Q: What does r2SCAN give for trigonal ordered W1.5Mo0.5AlC (No. 156) (constrained to the Nb3MoAl2C2 lattice) (remark: doubtful)?
A: The c-axis electron-phonon resistivity at 300 K is 120.0 micro-ohm cm.

Task: estimate the r2SCAN result for YScCdAg (P4mm).
Answer: c-axis electron-phonon resistivity at 300 K 77.99 micro-ohm cm

When HfB2 (P6/mmm) is measured, the resistivity is 10 μΩ cm.
Task: estimate the r2SCAN result for AlB2-type hafnium diboride (No. 191) (remark: doubtful: two programs disagree under PBEsol).
Answer: c-axis electron-phonon resistivity at 300 K 5.699 micro-ohm cm

In the lab, ScB2 (P6/mmm) shows a resistivity of 55 μΩ cm (293 K, approximate, read from a figure).
Task: estimate the PBEsol result for AlB2-type scandium diboride (remark: doubtful: two programs disagree under PBEsol).
Answer: c-axis electron-phonon resistivity at 300 K 8.372 micro-ohm cm

Q: What does PBEsol give for hexagonal hafnium monosulfide (No. 194)?
A: The c-axis electron-phonon resistivity at 300 K is 23.96 micro-ohm cm and the electron mean free path (EMFP) at 300 K is 9.866 nm.

Task: estimate the PBEsol result for tetragonal Ta2SiP3 (No. 115) (remark: doubtful).
Answer: c-axis electron-phonon resistivity at 300 K 84.03 micro-ohm cm and λ 0.522

Experimentally, unstrained Pt (Fm-3m) has a resistivity of 10.6 μΩ cm (wire) and an electron–phonon coupling constant of 0.6 (empirical, from tunnelling, Tc and specific heat).
Task: estimate the r2SCAN result for Pt (Fm-3m) (+3% uniaxial strain along [111]) (remark: doubtful).
Answer: c-axis electron-phonon resistivity at 300 K 14.93 micro-ohm cm and λ 0.875

Q: What does PBEsol give for trigonal tantalum molybdenum aluminum carbide Ta3MoAl2C2 (No. 156) (remark: doubtful)?
A: The c-axis electron-phonon resistivity at 300 K is 101.0 micro-ohm cm.

Q: What does PBEsol give for hexagonal strontium nickel copper arsenide Sr2NiCuAs2 (No. 187) (constrained to the Sr2NiCuP2 lattice) (remark: doubtful)?
A: The c-axis electron-phonon resistivity at 300 K is 895.3 micro-ohm cm.

Q: What does r2SCAN give for hexagonal tantalum titanium boride TaTiB4 (No. 191) (remark: doubtful: two programs disagree under PBEsol)?
A: The c-axis electron-phonon resistivity at 300 K is 5.714 micro-ohm cm.

Task: estimate the PBEsol result for hexagonal zirconium zinc tin carbide Zr4ZnSnC2 (No. 187) (remark: doubtful).
Answer: c-axis electron-phonon resistivity at 300 K 567.5 micro-ohm cm and λ 0.963

Task: estimate the r2SCAN result for tetragonal Y-Ni-Ga compound YNi2Ga4 (No. 139).
Answer: c-axis electron-phonon resistivity at 300 K 82.20 micro-ohm cm, λ 0.595 and electron mean free path (EMFP) at 300 K 3.373 nm

Q: What does PBEsol give for MoCu3 (P4/mmm) (remark: doubtful)?
A: The c-axis electron-phonon resistivity at 300 K is 17.23 micro-ohm cm.

Task: estimate the r2SCAN result for trigonal vanadium tungsten aluminum carbide V3WAl2C2 (No. 156) (remark: doubtful).
Answer: c-axis electron-phonon resistivity at 300 K 73.80 micro-ohm cm

As measured, AlZr (Cmcm) has a resistivity of 105 μΩ cm (293 K).
Task: estimate the PBEsol result for trigonal Al-Zr compound AlZr (No. 164).
Answer: c-axis electron-phonon resistivity at 300 K 122.5 micro-ohm cm and electron mean free path (EMFP) at 300 K 2.822 nm

Task: estimate the r2SCAN result for PtCdAg2 (P-6m2).
Answer: c-axis electron-phonon resistivity at 300 K 8.562 micro-ohm cm and electron mean free path (EMFP) at 300 K 20.60 nm

Q: What does r2SCAN give for hexagonal barium copper zinc germanide Ba2CuZnGe2 (No. 187) (constrained to the Ba2CuZnSn2 lattice) (remark: doubtful)?
A: The c-axis electron-phonon resistivity at 300 K is 4449 micro-ohm cm.

Task: estimate the r2SCAN result for hexagonal strontium nickel copper phosphide Sr2NiCuP2 (No. 187) (remark: doubtful).
Answer: c-axis electron-phonon resistivity at 300 K 2417 micro-ohm cm

Task: estimate the PBEsol result for ZrTiB4 (P6/mmm) (remark: doubtful: two programs disagree under PBEsol).
Answer: c-axis electron-phonon resistivity at 300 K 7.524 micro-ohm cm

Task: estimate the r2SCAN result for trigonal Ta3V2CN4 (No. 156) (remark: doubtful).
Answer: c-axis electron-phonon resistivity at 300 K 430.8 micro-ohm cm